Computed values

According to ωB97X-D3(BJ), the transition state of the gas-phase protolysis Sn(CH3)I3 + HI → SnI4 + CH4 (singlet path) has a length of the breaking Sn–C bond of 2.29 angstrom, a Mayer bond order (MBO) of the Sn–C bond being broken of 0.71, a length of the breaking H–I bond of 1.95 angstrom, a Mayer bond order (MBO) of the H–I bond being broken of 0.48, a Sn-I distance (forming bond) of 3.15 angstrom and a Mayer bond order of the forming Sn-I bond of 0.44.
At the ωB97X-D3(BJ) level, the gas-phase protonolysis TS for SnH2(CH3)2 + H2 → SnH3(CH3) + CH4 (along the singlet reaction coordinate) shows a length of the breaking Sn–C bond of 2.43 angstrom, a Mayer bond order (MBO) of the Sn–C bond being broken of 0.47, a d(H–H) of the breaking bond of 1.15 angstrom, a Mayer bond-order index for the dissociating H-H bond of 0.38, a Sn-H distance (forming bond) of 2.09 angstrom and a Mayer bond order of the forming Sn-H bond of 0.38.